{"compound": "trigonal Ti4Cd4B7", "space_group": "P-3m1, trigonal", "method": "DFT-r2SCAN", "mass density [g/cc]": 6.48, "E_compound − E_competing phases [meV per atom]": 10, "cohesion energy [eV/atom]": 5.20, "electronic density of states at the Fermi level N(EF) [per eV per atom]": 0.21}
{"compound": "monoclinic Ni2Mo3O12", "space_group": "C2/c, monoclinic", "method": "r2SCAN+U", "mass density [g/cc]": 3.75, "E_compound − E_competing phases [meV per atom]": 128}
{"compound": "tetragonal K2Hf4Sb4ON", "space_group": "P4/mmm, tetragonal", "method": "DFT-r2SCAN", "mass density [g/cc]": 7.04, "E_compound − E_competing phases [meV per atom]": 34, "cohesion energy [eV/atom]": 4.94, "electronic density of states at the Fermi level N(EF) [per eV per atom]": 0.24}
{"compound": "monoclinic ordered In0.25Ga0.75N", "space_group": "Cm, monoclinic", "method": "r2SCAN+rVV10", "mass density [g/cc]": 6.42, "E_compound − E_competing phases [meV per atom]": 54, "cohesion energy [eV/atom]": 4.38}
{"compound": "tetragonal LaPd5Si", "space_group": "P4/mmm, tetragonal", "method": "DFT-r2SCAN", "mass density [g/cc]": 9.66, "E_compound − E_competing phases [meV per atom]": 51, "cohesion energy [eV/atom]": 4.91, "electronic density of states at the Fermi level N(EF) [per eV per atom]": 0.15}
{"compound": "orthorhombic Hf2Nb5Ga3Al20", "space_group": "Cmmm, orthorhombic", "method": "DFT-r2SCAN", "mass density [g/cc]": 5.41, "E_compound − E_competing phases [meV per atom]": 35, "cohesion energy [eV/atom]": 4.58, "electronic density of states at the Fermi level N(EF) [per eV per atom]": 0.17}
{"compound": "BiScO3", "space_group": "R3c", "method": "DFT-r2SCAN", "mass density [g/cc]": 7.27, "E_compound − E_competing phases [meV per atom]": 27, "cohesion energy [eV/atom]": 5.51}
{"compound": "orthorhombic Sc2Ti11Mo8Pt3B24", "space_group": "Pmmm, orthorhombic", "method": "DFT-r2SCAN", "mass density [g/cc]": 7.39, "E_compound − E_competing phases [meV per atom]": 26, "cohesion energy [eV/atom]": 6.56, "electronic density of states at the Fermi level N(EF) [per eV per atom]": 0.31}
{"compound": "Bi4FeGa3O12", "space_group": "R3c", "method": "r2SCAN+U", "mass density [g/cc]": 8.76, "E_compound − E_competing phases [meV per atom]": 44}
{"compound": "tetragonal Fe5CoGa2", "space_group": "P4/mmm, tetragonal", "method": "DFT-r2SCAN", "mass density [g/cc]": 8.21, "E_compound − E_competing phases [meV per atom]": 23, "cohesion energy [eV/atom]": 4.35, "electronic density of states at the Fermi level N(EF) [per eV per atom]": 0.33}
{"compound": "rhombohedral Lu5Tl4B8", "space_group": "R-3m, rhombohedral", "method": "r2SCAN+rVV10", "mass density [g/cc]": 11.15, "E_compound − E_competing phases [meV per atom]": 45, "cohesion energy [eV/atom]": 5.44, "electronic density of states at the Fermi level N(EF) [per eV per atom]": 0.33}
{"compound": "rhombohedral Cd10Ga3O16", "space_group": "R-3m, rhombohedral", "method": "DFT-r2SCAN", "mass density [g/cc]": 7.04, "E_compound − E_competing phases [meV per atom]": 107, "cohesion energy [eV/atom]": 3.54, "electronic density of states at the Fermi level N(EF) [per eV per atom]": 0.41}
{"compound": "orthorhombic ordered Mn3Fe2Ge2.5Si0.5", "space_group": "Amm2, orthorhombic", "method": "DFT-r2SCAN", "mass density [g/cc]": 7.30, "E_compound − E_competing phases [meV per atom]": 21, "cohesion energy [eV/atom]": 4.06, "electronic density of states at the Fermi level N(EF) [per eV per atom]": 0.47}
{"compound": "Ta5Al2C4N4", "space_group": "P-3m1", "method": "DFT-r2SCAN", "mass density [g/cc]": 10.81, "E_compound − E_competing phases [meV per atom]": 173, "cohesion energy [eV/atom]": 7.31, "electronic density of states at the Fermi level N(EF) [per eV per atom]": 0.20}
{"compound": "monoclinic Sr10As2S7", "space_group": "P2_1/c, monoclinic", "method": "DFT-r2SCAN", "mass density [g/cc]": 3.72, "E_compound − E_competing phases [meV per atom]": 20, "cohesion energy [eV/atom]": 4.48}
{"compound": "rhombohedral BaInCl", "space_group": "R-3m, rhombohedral", "method": "r2SCAN+rVV10", "mass density [g/cc]": 4.68, "E_compound − E_competing phases [meV per atom]": 103, "cohesion energy [eV/atom]": 3.80, "electronic density of states at the Fermi level N(EF) [per eV per atom]": 0.20}